First-principles data

HSE06 hybrid DFT predicts that cubic Lu3 Mg1 N1 (space group Pm-3m, No. 221) has an E_f of -0.76 eV/atom.
HSE06 hybrid DFT gives CeFeGe3 (space group I4mm) (+1% uniaxial strain along [001]) a N(E) within ~0.2 eV of EF of 0.371 states/eV per atom, an E_strain of 0.912 meV atom⁻¹ and a stress along the uniaxial loading direction (positive for tension) of 1.602 GPa.